monoclinic hafnium(IV) oxide [No. 14], Sc_Hf–F_O center, charge -1, spin 1/2, on the O site with 3 Hf at a mean 2.08 Å, about C1 symmetry, nucleus: Hf with 7 O at 2.04 to 2.24 Å, 3.54 Å from the atom with the most spin / DFT-HSE06 / local spin population from Voronoi analysis 0.010 electrons / d-projected spin magnetization within the atom's PAW sphere 0.010 electrons